* ordered Hf0.8Ti0.2C (No. 87), Sc substituting for Ti, 1 of 4 replaced: DFT-LDA density of states N(E) averaged over approximately E_F ± 0.4 eV 0.167 states/eV per atom
* YSc5S6 (No. 12), (010) face, 11.0 Å slab: GGA-PBEsol work function φ 3.1 eV
* Ba2Sr6Ca (C2/m), (110) surface, 10.8 Å film: WC work function φ 2.4 eV
* 3R-CuInO2, Ru substituting for Cu, 1 of 7 replaced: HISS calculated largest eigenvalue gap in the neighborhood of the Fermi level 1.477 eV, calculated E_LUMO − E_HOMO 1.477 eV, total magnetization of the cell 3 μB, highest spin magnetic moment among all atomic sites 1.818 μB
* In2S2Te (I41md), Br substituting for S, 1 in 12: r2SCAN meta-GGA ⟨d_NN⟩ (dopant site, 3-fold coordination) 2.998 Å, relative change in volume per atom 1.336 %
* Nb2W2S5Se3 (No. 1), As substituting for Se (site 3 of 3), 1 of 6 replaced: rMS-RPBEl density of states N(E) averaged over approximately E_F ± 0.4 eV 0.542 states/eV per atom
* VRh4Pt4 (I4/mmm), (110) surface, 17.3 Å film: EV93 density of states N(E) averaged over approximately E_F ± 0.2 eV 0.953 states/eV per atom
* ordered Sn0.375Ge0.4375Si0.1875 (No. 6), neutral Sn-site vacancy (site 2 of 6), 32 atoms per supercell, pure elements as reference: r2SCAN+SOC (remark: doubtful: it includes the strain energy of another functional's geometry) energy of formation 2.0 eV
* RuO2 (Pa-3): DFT-LDA density of states N(E) averaged over approximately E_F ± 0.4 eV 0.548 states/eV per atom
* Sc4Ga3Si (No. 25), neutral Si-site vacancy, supercell size: 32 atoms: r2SCAN meta-GGA average nearest-neighbor outward relaxation at the defect site 0.023 Å, maximum atomic displacement in the host lattice 0.131 Å
* Mn3Fe3Co (No. 160): PET-OMat-S (machine-learned potential) (remark: not the ground state) K_0 74 GPa
* Cs2SrMgBi2 (P-4m2), neutral Cs-on-Sr antisite, 24-atom cell: r2SCAN meta-GGA average nearest-neighbor outward relaxation at the defect site 0.212 Å, maximum atomic displacement in the host lattice 0.215 Å
* HfCoPtIn (R3m), Ge substituting for In, 1 in 8: optPBE-vdW density of states N(E) averaged over approximately E_F ± 0.4 eV 0.518 states/eV per atom, spin polarization around the Fermi energy -0.28 %, total magnetization of the cell 0.162 μB, highest spin magnetic moment among all atomic sites 1.196 μB
* NbGaF6 (P312), neutral F vacancy, 24-atom cell, from the pure elements: HSE06 hybrid DFT (remark: doubtful: it includes the strain energy of another functional's geometry) energy of formation 4.6 eV
* BaPd2Ga (P63/mmc): mBEEF density of states N(E) averaged over approximately E_F ± 0.2 eV 0.455 states/eV per atom
* Cu3Au-type Pt3In, Bi substituting for In, 1 of 8 replaced: HISS density of states N(E) averaged over approximately E_F ± 0.4 eV 0.482 states/eV per atom
* Co2Pt2Cu (Imm2), (110) surface, 6.4 Å film: PBEsol+DMFT largest screened d-shell local moment in the paramagnetic phase 1.572 μB, largest equal-time local magnetic moment of any d shell 1.875 μB, mass enhancement m*/m 3.533
* Cd3S2Te (No. 186), (10-10) face, 11.1 Å slab: DFT-LDA E_vac − E_VBM 5.4 eV
* Hf3ZrCo4Ni4In4 (No. 215): BEEF-vdW (remark: doubtful) HfCoNiIn–ZrCoNiIn mixing energy (F-43m endmembers as reference) 0.516 meV/atom
* Na2CN2 (No. 12), (010) face, 9.9 Å slab: DFT-LDA (remark: doubtful: it includes the strain energy of another functional's geometry) surface formation energy 0.4 J/m^2
* Sr2Zr3O8 (No. 12): HISS CBM effective mass 1.17 m_0
* Hf2SnSe6 (No. 162), atomically thin sheet, 2 layers thick: rVV10 cleaving energy 0.4 J/m^2
* Ge4Si3 (No. 44): GFN1-xTB (tight binding) calculated largest eigenvalue gap in the neighborhood of the Fermi level 0.287 eV, calculated E_LUMO − E_HOMO 0.287 eV
* SrCuGaSi2 (No. 119), neutral C interstitial defect, 25 atoms per supercell, pure elements as reference: PET-MAD-S 1.6 (machine-learned potential) (remark: doubtful) energy of formation 1.7 eV
* GeHfO3 (R3m), (11-20) surface, 5.8 Å film: EV93 E_vac − E_CBM 2.4 eV
* EuFe4P12 (No. 204): OFR2 density of states N(E) averaged over approximately E_F ± 0.4 eV 0.523 states/eV per atom, spin polarization around the Fermi energy 47.39 %, highest spin magnetic moment among all atomic sites 6.177 μB
* ZrMoS2Te2 (P3m1), neutral S vacancy (next to 3 Mo), 24-atom cell, from the pure elements: SevenNet-0 (machine-learned potential) (remark: doubtful: it includes the strain energy of another functional's geometry) energy of formation 2.9 eV
* rhombohedral perovskite KNbO3, Ni substituting for Nb, doped with 11.1% nickel: r2SCAN meta-GGA highest spin magnetic moment among all atomic sites 0.043 μB
* WMoS3Te (Pm), sheet, 2 layers: TASK (remark: doubtful) CBM effective mass 0.49 m_0
* RuFeSi (No. 63): HSE06 hybrid DFT density of states N(E) averaged over approximately E_F ± 0.2 eV 0.230 states/eV per atom, spin polarization around the Fermi energy -3.66 %, highest spin magnetic moment among all atomic sites 2.820 μB
* In3Se2 (No. 43), neutral In antisite on the Se site, supercell size: 30 atoms: GGA-PBEsol average nearest-neighbor outward relaxation at the defect site 0.131 Å, maximum atomic displacement in the host lattice 0.327 Å
* Bi2Al4O9 (No. 55), Ga substituting for Al (6-fold site), 1 of 8 replaced: HSE06 hybrid DFT calculated largest eigenvalue gap in the neighborhood of the Fermi level 4.269 eV, calculated E_LUMO − E_HOMO 4.269 eV